Simulation summary

- bare (110)-oriented molybdenum surface, C atom (bonded to 3 H and C) of intact adsorbed EtI, at a coverage of 0.89/nm²: PBEsol ΔSCF on r2SCAN+rVV10 geometries (remark: not checked against measurements; at best metastable, as a reacted form is lower) core-level C 1s binding-energy shift (relative to C bonded to 3 H and C in gaseous EtI, after adding the adsorbate-free surface's work function) -1.75 eV
- bare Si(100) slab with p(2×2) dimer buckling, C atom (bonded to 3 H and O) of intact adsorbed SiMe3(OMe), at a coverage of 0.85/nm²: r2SCAN ΔSCF on r2SCAN+rVV10 geometries (remark: not checked against measurements; at best metastable, as a reacted form is lower; less sure, as electrons probably drifted into a level that the hole pulls down) core-level C 1s binding-energy shift (relative to C bonded to 3 H and O in gaseous SiMe3(OMe)) -0.14 eV, final-state (screening) part of the C 1s shift (relative to C bonded to 3 H and O in gaseous SiMe3(OMe)) -2.18 eV
- bare (0001)-oriented ruthenium surface, C atom (bonded to 3 H and C) of intact adsorbed BuOH, at a coverage of 0.99/nm²: r2SCAN ΔSCF on r2SCAN+rVV10 geometries (remark: not checked against measurements) core-level C 1s binding-energy shift (relative to C bonded to 3 H and C in gaseous BuOH, after adding the adsorbate-free surface's work function) -0.94 eV, initial-state part of the C 1s shift (relative to C bonded to 3 H and C in gaseous BuOH, after adding the adsorbate-free surface's work function) 1.25 eV, final-state (screening) part of the C 1s shift (relative to C bonded to 3 H and C in gaseous BuOH, after adding the adsorbate-free surface's work function) -2.19 eV
- 4H-SiC [P63mc], C on Si's site next to P on Si's site, 4H polytype, charge +1, on the Si site with 4 C at 1.88 to 1.89 Å, atom: C with 4 C at 1.66 to 1.72 Å, part of the defect: PBEsol ΔSCF on r2SCAN geometries (remark: such values missed their lab check) ΔEB(C 1s) relative to the perfect-crystal C site average 3.74 eV
- bare TiN(100) surface, C atom (in C3H8N; bonded to 3 H and N) of the adsorbed product of the step Hf(NEtMe)4 → Hf(NEtMe)3* + NEtMe*, at a coverage of 0.86/nm²: r2SCAN ΔSCF on r2SCAN+rVV10 geometries (remark: not checked against measurements; the product may have lower forms; the hole is probably overscreened in this small cell) core-level C 1s binding-energy shift (relative to C bonded to 3 H and N in gaseous Hf(NEtMe)4, after adding the adsorbate-free surface's work function) -1.77 eV, final-state (screening) part of the C 1s shift (relative to C bonded to 3 H and N in gaseous Hf(NEtMe)4, after adding the adsorbate-free surface's work function) -1.81 eV
- silanol-terminated SiO2 (α-cristobalite, (101) face) with 4.9 single ≡Si–OH sites per nm², C atom (in C12H33N4Ti; bonded to 3 H and N; one of 4 alike) of reacted Ti(NEtMe)4 (turned into C12H33N4Ti (with H from the slab, on O)), at a coverage of 0.61/nm²: r2SCAN ΔSCF on r2SCAN+rVV10 geometries (remark: not checked against measurements; other products may be lower) core-level C 1s binding-energy shift (relative to C bonded to 3 H and N in gaseous Ti(NEtMe)4) -0.11 eV, initial-state part of the C 1s shift (relative to C bonded to 3 H and N in gaseous Ti(NEtMe)4) 0.46 eV, final-state (screening) part of the C 1s shift (relative to C bonded to 3 H and N in gaseous Ti(NEtMe)4) -0.57 eV
- monoclinic HfO2 [P21/c], C on O's site next to Si on Hf's site, charge -2, on the O site with 4 Hf at 2.14 to 2.25 Å, atom: C with 1 Si at 1.84 Å and 3 Hf at 2.24 to 2.30 Å, part of the defect: r2SCAN ΔSCF (remark: such values missed their lab check) C 1s binding energy minus that of interstitial carbon in charge state +4 -11.63 eV, initial-state term of ΔEB(C 1s) (reference: interstitial C, defect charge +4) -10.14 eV, final-state screening term in ΔEB(C 1s) relative to C_i(q = +4) -1.49 eV
- clean α-Al2O3(0001) slab, C atom (bonded to 3 H and N; one of 3 alike) of intact adsorbed NMe3, at a coverage of 0.73/nm²: PBEsol ΔSCF on r2SCAN+rVV10 geometries (remark: not checked against measurements) core-level C 1s binding-energy shift (relative to C bonded to 3 H and N in gaseous NMe3) 0.10 eV
- bare W(110), C atom (in C4H4; bonded to H and C, and to 2 W of the surface) of reacted thiophene (split into C4H4 (on W) and S (on W)), coverage 0.88 per nm²: PBEsol ΔSCF on r2SCAN+rVV10 geometries (remark: not checked against measurements; other products may be lower) core-level C 1s binding-energy shift (relative to C bonded to H, C and S in gaseous thiophene, after adding the adsorbate-free surface's work function) -2.84 eV
- bare NiAl(110) surface, C atom (bonded to 2 O and C, and to Ni of the surface) of intact adsorbed CF3COOH, at a coverage of 1.08/nm²: r2SCAN ΔSCF on r2SCAN+rVV10 geometries (remark: not checked against measurements) C 1s CLS (reference: C bonded to 2 O and C in CF3COOH gas, adsorbate-free surface WF added) -4.91 eV, initial-state component of the C 1s binding-energy shift with respect to C bonded to 2 O and another C in the free CF3COOH molecule (vacuum-referenced by adding the adsorbate-free surface's work function) -0.94 eV, C 1s binding-energy shift due to final-state screening (relative to C with bonds to 2 O and C in CF3COOH vapour, after adding the adsorbate-free surface's work function) -3.97 eV
- a-InGaZnO4 (6.9 OH/nm²), C atom (in C2H6GaO; bonded to 3 H and C) of the adsorbed product of the step O-GaEt2* + H2O → O-GaEt(OH)* + C2H6 (earlier: GaEt3 binds at O-H and loses Et as C2H6), at a coverage of 0.86/nm²: r2SCAN ΔSCF on r2SCAN+rVV10 geometries (remark: not checked against measurements; one small patch, and a learned potential made the glass; the surface is metastable, as it has a lower form; the product may have lower forms) C 1s chemical shift ΔEb against C with 3 H and one C as neighbours in triethylgallium vapour -0.22 eV, initial-state part of the C 1s shift (relative to C bonded to 3 H and C in gaseous GaEt3) 0.47 eV, final-state (screening) part of the C 1s shift (relative to C bonded to 3 H and C in gaseous GaEt3) -0.69 eV
- bare monoclinic-phase ZrO2 (-111) substrate, C atom (in C2H6N; bonded to 3 H and N; C-N 1.43 Å) of reacted Zr(NMe2)4 (split into C6H18N3Zr (on O and Zr) and C2H6N (on Zr)), at a coverage of 0.75/nm²: PBEsol ΔSCF on r2SCAN+rVV10 geometries (remark: not checked against measurements; other products may be lower) C 1s XPS chemical shift referenced to carbon bonded to 3 H and N in gaseous tetrakis(dimethylamido)zirconium(IV) -0.61 eV